DFT results

| Compound | Symmetry | System | Functional | Remark | Substitution energy [eV] |
|---|---|---|---|---|---|
| bixbyite In2O3 | Ia-3 | Fe substituting for In (site 1 of 2), 1 in 16 | r2SCAN+rVV10 | - | 1.0 |
| Cs4Au2AsBi | #38 | germanium at the bismuth position (Ge_Bi), sublattice concentration 1/4 | r²SCAN | - | 1.1 |
| intermetallic TiVMoCo | #99 | copper at the cobalt position (Cu_Co), sublattice concentration 1/8 | PET-OMat-S (machine-learned potential) | - | 0.5 |
| Cs2PtCl4 | P4/mmm | Ga substituting for Pt, 1 in 4 | MACE-MPA-0 (machine-learned potential) | - | -0.5 |
| cadmium zinc oxide Cd2Zn3O5 | #166 | manganese at the zinc position (Mn_Zn) (site 1 of 2), sublattice concentration 1/12 | GGA-PBEsol | - | 0.0 |
| intermetallic Ca2Ag5Zn5 | #47 | strontium at the calcium position (Sr_Ca) (next to 10 Ag and 8 Zn), sublattice concentration 1/4 | r²SCAN | - | 0.0 |
| scandium cobalt boride ScCo3B2 | #191 | hafnium at the scandium position (Hf_Sc), sublattice concentration 1/6 | r²SCAN | - | -0.3 |
| barium magnesium zinc silicide Ba2MgZn3Si4 | #115 | lanthanum at the barium position (La_Ba), sublattice concentration 1/8 | WC | doubtful: it includes the strain energy of another functional's geometry | -0.5 |
| intermetallic Mg2HfIn | #123 | germanium at the indium position (Ge_In), sublattice concentration 1/8 | HSE06 | - | -0.3 |
| intermetallic Sc3Ni8In | #160 | gallium at the indium position (Ga_In), sublattice concentration 1/4 | HSE06 | doubtful: it includes the strain energy of another functional's geometry | -0.2 |
| intermetallic V3Co2Ga2 | #166 | molybdenum at the vanadium position (Mo_V) (next to 4 Co, 6 Ga and 4 V), sublattice concentration 1/12 | BEEF-vdW | doubtful: it includes the strain energy of another functional's geometry | 0.4 |
| cubic antiperovskite Ca3GeO | - | arsenic at the oxygen position (As_O), sublattice concentration 1/7 | GGA-PBEsol | - | 6.8 |
| PdGeS3 | - | indium at the palladium position (In_Pd) in a sheet, sublattice concentration 1/4 | GGA-PBEsol | doubtful: a reported test of magnetic order or of stability may not show what is said of it | -0.5 |
| La2PdZnAs2O2 | #115 | selenium at the arsenic position (Se_As), sublattice concentration 1/8 | optB88-vdW | doubtful: it includes the strain energy of another functional's geometry | -1.0 |
| hafnium selenide HfSe3 | #11 | nickel at the selenium position (Ni_Se) (site 1 of 3), sublattice concentration 1/24 | PET-OMat-S (machine-learned potential) | doubtful: it includes the strain energy of another functional's geometry | 0.7 |
| cesium actinium sulfide CsAcS2 | #166 | chlorine at the sulfur position (Cl_S), sublattice concentration 1/14 | GGA-PBEsol | doubtful | 0.2 |